{"compound": "Al₅Ga₅C₆As₂", "space_group": "P3m1, trigonal", "method": "PET-OMat-S (machine-learned potential)", "average volume per atom [A^3/atom]": 14.3}
{"compound": "SnCa₃I₈", "space_group": "P3m1, trigonal", "system": "(0001) in-plane biaxial strain of -0.5%", "method": "LDA", "average volume per atom [A^3/atom]": 37.5}